Crystal & System & Functional & Remark & Quadrupole coupling C_Q of ⁷¹Ga [MHz] & Field-gradient asymmetry η \\
\hline
low-density a-InGaZnO4 model with ρ = 5.53 g·cm⁻³ & Ga atom (bonded to 5 O; 3.34 Å from the defect) at an O vacancy holding two H (charge 0; as two H on metals; the missing O was bonded to 1 In and 2 Ga; nearest metals Ga at 1.6 Å, In at 2.2 Å, Ga at 2.5 Å, Zn at 2.9 Å and Ga at 3.6 Å) & DFT (r2SCAN) & such values missed their lab check; a learned potential made the glass & 20.1 & 0.89 \\